Simulation summary

When ordered InP0.75As0.25 (space group No. 160) is calculated with PBEsol, the volume is 26.1 Å³/atom.
We ran BLYP on YSc2N3 (space group No. 139) (remark: without LO-TO splitting) and found that its ω_max(Γ) is 572 cm⁻¹.
When La2FeAlO6 (space group No. 123) is calculated with LDA, the volume is 10.6 Å³/atom.
When NbMo2 (space group No. 164) (+2.4% equibiaxial strain in (0001)) is calculated with PBEsol+SOC, the average DOS within approximately ±0.2 eV of the Fermi level is 0.574 states/eV per atom.
We ran PBE on AuIn (space group No. 8) (remark: doubtful: it includes the strain energy of another functional's geometry) and found that its formation energy per atom is -0.07 eV per atom. When AuIn (phase not stated) is measured, the formation enthalpy is -10.8 kcal/mol (298.15 K).
We ran GW (G0W0 from PBEsol) on Ba2SnTiO6 (space group No. 166) (in the Pb2SnTiO6 lattice) and found that its calculated band gap Eg is 4.51 eV.
When Cu3Se2Te (space group No. 156) is calculated with PBEsol, the a-axis length is 3.962 Å, the lattice parameter c is 17.91 Å, the ρ is 6.498 g/cc, the mean nearest-neighbour distance is 2.423 Å, the shortest Te–X distance (X in the first shell) is 2.501 Å and the longest Te–neighbour distance in the first coordination sphere is 2.654 Å.
We ran MACE-MPA-0 (machine-learned potential) on SnCu3Hf4O12 (space group No. 204) and found that its formation energy per atom is -2.49 eV per atom.
We ran PET-OMat-S (machine-learned potential) on Hf4NbN5 (space group No. 139) and found that its formation energy per atom is -1.65 eV per atom.
We ran PBE+U on CaCdCr2O6 (space group No. 26) and found that its highest spin moment of any atom is 2.190 μ_B.
When ordered Hf0.6Zr0.4C (space group No. 166) (uniaxial [0001] strain of +1%) is calculated with PBE, the volume is 12.7 Å³/atom.
When ordered Mg0.5Zn0.5Se (space group No. 8) (+0.8% equibiaxial strain in (100)) is calculated with PET-MAD-S 1.6 (machine-learned potential), the strain energy per atom is 0.920 meV atom⁻¹ and the avg. in-plane stress (+ = tension) is 0.731 GPa.